formula & space group & system & method & remark & result \\
\hline
ScHf2Pt9 & P4/mmm & - & PBEsol & doubtful & near-Fermi-level density of states (DOS, window half-width ≈ 0.4 eV) 0.370 states/eV per atom \\
tetragonal Ni$_2$Pt$_2$GeSi & P4mm & neutral Ge-on-Ni antisite (GeNi), 24-atom cell & HSE06 & - & near-Fermi-level density of states (DOS, window half-width ≈ 0.4 eV) 0.302 states/eV per atom \\
rhombohedral CuAuRh$_2$Mg$_4$ & R-3m & - & r2SCAN & - & near-Fermi-level density of states (DOS, window half-width ≈ 0.4 eV) 0.358 states/eV per atom \\
tetragonal RhIr$_6$V & P4/mmm & W substituting for vanadium ($\mathrm{W_{V}}$), 1 in 4 & PBEsol & - & near-Fermi-level density of states (DOS, window half-width ≈ 0.4 eV) 0.919 states/eV per atom \\
Pt2NiZn & P4/mmm & - & r2SCAN & - & near-Fermi-level density of states (DOS, window half-width ≈ 0.4 eV) 0.878 states/eV per atom \\
monoclinic Sn$_2$Au$_9$Ba$_3$ & C2/m & neutral Ba vacancy (VBa) (18-fold site), 28-atom cell & r2SCAN+SOC & - & near-Fermi-level density of states (DOS, window half-width ≈ 0.4 eV) 0.369 states/eV per atom \\
WMo8 & I4/mmm & neutral W-on-Mo antisite (next to 8 Mo), 27-atom cell & PBEsol & - & near-Fermi-level density of states (DOS, window half-width ≈ 0.4 eV) 0.625 states/eV per atom \\
Sn3Si11C2 & P3m1 & - & PBEsol & - & near-Fermi-level density of states (DOS, window half-width ≈ 0.4 eV) 0.148 states/eV per atom; polycrystalline shear modulus in the Voigt-Reuss-Hill approximation 44.19 GPa; polycrystalline Young's modulus (Hill) 113.6 GPa; single-crystal elastic constant C11 138.2 GPa; single-crystal elastic constant C12 62.63 GPa; single-crystal elastic constant C13 48.02 GPa \\
Mn4IrCoSi2 & P-4m2 & - & PBEsol & - & near-Fermi-level density of states (DOS, window half-width ≈ 0.4 eV) 0.648 states/eV per atom; degree of spin polarisation around E$_F$ 73.52 %; largest local spin magnetic moment μ$_{spin}$ 2.614 μB \\
monoclinic Al$_5$Cu$_2$Ag$_2$Ni & Cm & - & revTPSS & - & near-Fermi-level density of states (DOS, window half-width ≈ 0.4 eV) 0.246 states/eV per atom \\
monoclinic Y$_8$Sb$_3$Te$_4$ & C2/m & - & PBEsol & - & near-Fermi-level density of states (DOS, window half-width ≈ 0.4 eV) 0.465 states/eV per atom \\
Pd2AsSe & P21/c & neutral Se interstitial, 32-atom cell & rSCAN & - & near-Fermi-level density of states (DOS, window half-width ≈ 0.4 eV) 0.443 states/eV per atom \\
orthorhombic KY$_{2}$MnO$_{5}$ & Immm, #71 & - & PBEsol & - & near-Fermi-level density of states (DOS, window half-width ≈ 0.4 eV) 0.183 states/eV per atom; degree of spin polarisation around E$_F$ 86.39 %; largest local spin magnetic moment μ$_{spin}$ 3.267 μB \\
orthorhombic Zr$_6$HfSc & Amm2 & neutral Zr-on-Sc antisite (ZrSc), 32-atom cell & HSE06 & - & near-Fermi-level density of states (DOS, window half-width ≈ 0.4 eV) 0.595 states/eV per atom \\
trigonal W$_2$Nb$_3$Ta$_3$C$_4$ & P3m1 & neutral Ta vacancy (VTa) (site 2 of 3), 48-atom cell & rev-vdW-DF2 & - & near-Fermi-level density of states (DOS, window half-width ≈ 0.4 eV) 0.442 states/eV per atom \\
tetragonal HfFeMnSi$_2$ & I-4m2 & neutral Fe vacancy (VFe), 25-atom cell & HSE06 & - & near-Fermi-level density of states (DOS, window half-width ≈ 0.4 eV) 0.287 states/eV per atom; degree of spin polarisation around E$_F$ -16.02 %; net spin magnetization integrated over the cell 25.84 μB; largest local spin magnetic moment μ$_{spin}$ 3.424 μB \\
Mo2V2S5Te3 & P3m1 & neutral V-on-Mo antisite (next to 6 Te), 36-atom cell & HSE06 & - & near-Fermi-level density of states (DOS, window half-width ≈ 0.4 eV) 0.157 states/eV per atom; degree of spin polarisation around E$_F$ -9.07 %; net spin magnetization integrated over the cell 7.513 μB; largest local spin magnetic moment μ$_{spin}$ 1.449 μB \\
SrHgSn & Cmc21 & - & vdW-DF3-opt1 & - & near-Fermi-level density of states (DOS, window half-width ≈ 0.4 eV) 0.181 states/eV per atom \\
cubic AlCoIrMg & F-43m & Zn substituting for Co (ZnCo), 1 in 8 & optB86b-vdW & - & near-Fermi-level density of states (DOS, window half-width ≈ 0.4 eV) 0.534 states/eV per atom; degree of spin polarisation around E$_F$ -7.70 %; net spin magnetization integrated over the cell 0.560 μB; largest local spin magnetic moment μ$_{spin}$ 0.573 μB \\
monoclinic Cu$_3$Ni$_2$Pt & Cm & neutral O at an interstitial site ($\mathrm{O_{i}}$), 36-atom cell & HSE06 & - & near-Fermi-level density of states (DOS, window half-width ≈ 0.4 eV) 0.433 states/eV per atom \\
tetragonal Al$_2$ZrSc$_9$ & P4/mmm & - & r2SCAN+SOC & - & near-Fermi-level density of states (DOS, window half-width ≈ 0.4 eV) 1.244 states/eV per atom \\
orthorhombic Al$_2$Mn$_2$SiGe & Imma & - & optPBE-vdW & - & near-Fermi-level density of states (DOS, window half-width ≈ 0.4 eV) 0.522 states/eV per atom; degree of spin polarisation around E$_F$ -43.47 %; largest local spin magnetic moment μ$_{spin}$ 1.609 μB \\
trigonal AlInNSb & P3m1 & neutral Sb-on-In antisite (SbIn) (3-fold site), 32-atom cell & PBEsol & - & near-Fermi-level density of states (DOS, window half-width ≈ 0.4 eV) 0.228 states/eV per atom \\
tetragonal Ni$_2$HfSi$_2$ & I4/mmm & Ge substituting for Ni (GeNi), 1 in 10 & r2SCAN & - & near-Fermi-level density of states (DOS, window half-width ≈ 0.4 eV) 0.381 states/eV per atom \\